Calculated properties

DFT (r2SCAN) run on Ti3Pd4 (R-3), neutral point defect v_Pd (8-fold site), 28-atom cell, Ti-rich finished: energy of formation = 0.50 eV